{"formula": "SiF4* → SiF3* + F* on Si-terminated IrSi(011) (b < a < c) with 15.3 Si nm⁻² preadsorbed", "case": "slab cell with a surface area of 1.57 nm²", "xc": "rev-vdW-DF2", "remark": "the surface itself rearranges; the layer is metastable; DFT didn't follow the whole path", "Si–F distance in the transition state, breaking bond [Å]": 1.90, "absolute value of the transition-state imaginary frequency, frozen slab [cm⁻¹]": 84, "net Bader charge of the adsorbate at the transition state [e]": -0.62, "zero-point energy correction to the forward activation energy [eV]": -0.05}
{"formula": "dissociation of adsorbed SiH2F2 into adsorbed SiH2F and F on the Co/Si-terminated CoSi2(110) surface", "xc": "rev-vdW-DF2", "remark": "a lower path, on which other bonds change too, may exist; it probably has a faster way to split; a reactant or product has no intact minimum", "Si–F distance in the transition state, breaking bond [Å]": 1.76, "absolute value of the transition-state imaginary frequency, frozen slab [cm⁻¹]": 63, "net Bader charge of the adsorbate at the transition state [e]": -0.46}